Cd24Zn7CoO32 in #8 / r²SCAN (remark: the magnetic order is undecided) / total magnetic moment per atom 0.1 μB/atom
LaMnSbO6 in #149 / HSE06 / total magnetic moment per atom 0.0 μB/atom